Computed values

r2SCAN+rVV10 run on a 3-atom Au cluster on monolayer 1T-SnS2, lowest flat-lying form (remark: the flat form may be barely stable, or a saddle) finished: shortest intracluster Au–Au distance = 2.62 angstrom, shortest adsorbate–S(surface) distance = 2.49 angstrom, net atomic charge summed over the cluster, Bader method = 0.14 e, Σm_Hirshfeld over the cluster atoms (spin only) = 0.5 Bohr magnetons, E_adh, frozen free-cluster reference (positive = bound) = 1.79 eV
r2SCAN+rVV10 run on clean InP(110) surface with an adsorbed Au_6 cluster, most stable three-dimensional or standing geometry finished: shortest intracluster Au–Au distance = 2.61 angstrom, shortest adsorbate–P(surface) distance = 2.27 angstrom, net atomic charge summed over the cluster, Bader method = -0.85 e, Σm_Hirshfeld over the cluster atoms (spin only) = 0.0 Bohr magnetons, E_adh, frozen free-cluster reference (positive = bound) = 7.10 eV
PBEsol run on a 6-atom Au cluster on bare RuAl(110), lowest heaped or upright form finished: shortest intracluster Au–Au distance = 2.74 angstrom, shortest adsorbate–Al(surface) distance = 2.53 angstrom, net atomic charge summed over the cluster, Bader method = -2.24 e, Σm_Hirshfeld over the cluster atoms (spin only) = 0.0 Bohr magnetons, E_adh, frozen free-cluster reference (positive = bound) = 11.08 eV